{"formula": "ordered WS1.5Te0.25Se0.25", "sg": "Pm, monoclinic", "xc": "BEEF-vdW", "reciprocal of the direction-averaged inverse hole effective mass [m_e]": 1.065, "energy of mixing ΔE_mix (reference states: W2S3Se and W2S3Te, both in space group P2/m) [meV per atom]": 1.890}
{"formula": "ordered GeSe0.25Te0.125S0.625", "sg": "Cm, monoclinic", "xc": "LDA", "remark": "doubtful: the gap is so narrow that the bands may be inverted", "reciprocal of the direction-averaged inverse hole effective mass [m_e]": 0.210}
{"formula": "Li4Ba4BiSb3", "sg": "I4mm, tetragonal", "xc": "r2SCAN", "reciprocal of the direction-averaged inverse hole effective mass [m_e]": 0.224, "energy of mixing ΔE_mix (reference states: LiBaBi and LiBaSb, both in space group P4/nmm) [meV per atom]": 0.884}
{"formula": "Cu3InTiSe4", "sg": "P-43m, cubic", "xc": "HSE06", "remark": "doubtful", "reciprocal of the direction-averaged inverse hole effective mass [m_e]": 6.030}
{"formula": "ordered Zr0.5Ti1.5Ni2InSb", "sg": "C2, monoclinic", "xc": "HSEsol", "reciprocal of the direction-averaged inverse hole effective mass [m_e]": 0.736}
{"formula": "TeAsCl", "sg": "P3m1", "case": "sheet, 1 layer", "xc": "r2SCAN+D3(BJ)", "reciprocal of the direction-averaged inverse hole effective mass [m_e]": 0.858}
{"formula": "BaSr2V2O8", "sg": "R3m, rhombohedral", "xc": "WC", "reciprocal of the direction-averaged inverse hole effective mass [m_e]": 2.198}
{"formula": "AlIn2Se3", "sg": "P1", "xc": "rev-vdW-DF2", "reciprocal of the direction-averaged inverse hole effective mass [m_e]": 0.204}
{"formula": "CsScCdCl6", "sg": "P312, trigonal", "xc": "MS-PBEl", "remark": "doubtful", "reciprocal of the direction-averaged inverse hole effective mass [m_e]": 8.550}
{"formula": "ordered Cs0.5Rb0.5PbBr3", "sg": "P4/mmm, tetragonal", "xc": "SCAN", "reciprocal of the direction-averaged inverse hole effective mass [m_e]": 0.176}
{"formula": "Zn3TeSe2", "sg": "I2_12_12_1, orthorhombic", "xc": "mBJ", "remark": "doubtful", "reciprocal of the direction-averaged inverse hole effective mass [m_e]": 0.508}
{"formula": "SbSeO", "sg": "C2, monoclinic", "xc": "PBEsol", "reciprocal of the direction-averaged inverse hole effective mass [m_e]": 0.630}
{"formula": "CaAl2O4", "sg": "P2_1/m, monoclinic", "xc": "LMBJ", "reciprocal of the direction-averaged inverse hole effective mass [m_e]": 1.377}
{"formula": "InBiS", "sg": "C2/m, monoclinic", "case": "nanosheet, layer count 1", "xc": "r2SCAN+D3(BJ)+SOC", "reciprocal of the direction-averaged inverse hole effective mass [m_e]": 0.207}
{"formula": "CuNbO3", "sg": "P-1, triclinic", "xc": "r2SCAN", "remark": "doubtful", "reciprocal of the direction-averaged inverse hole effective mass [m_e]": 1.625}
{"formula": "GaAlSe3", "sg": "R3c", "xc": "TASK", "reciprocal of the direction-averaged inverse hole effective mass [m_e]": 0.509}